DFT results

With vdW-DF2, we obtain for IrTeBr (space group P3m1) an elastic stiffness constant C13 of 14.88 GPa, an elastic stiffness constant C33 of 24.78 GPa, an elastic stiffness constant C44 of 7.35 GPa and a Poisson's ratio from the Hill-averaged bulk and shear moduli of 0.281.